DFT results

Q: What does DD-r2SCAN give for a Te substitutional on O in monoclinic HfO₂ (O site surrounded by 3 Hf atoms averaging 2.08 Å away, m_tot(q = +2) = 0 μB, m_tot(q = +1) = 1 μB) (remark: it has rearranged away from the named sites; one charge is never the lowest (negative U))?
A: The ΔQ in the one-dimensional configuration coordinate diagram (+2/+1) is 5.91 amu^½ Å and the maximum atomic displacement between charge states +2 and +1 is 0.37 Å.

Task: estimate the HSE06 result for an Al-vacancy complex in Si (spin state with total moment 0 μB for defect charge +1 and 1 μB for defect charge 0).
Answer: ΔQ in the one-dimensional configuration coordinate diagram (+1/0) 2.95 amu^½ Å and maximum atomic displacement between charge states +1 and 0 0.41 Å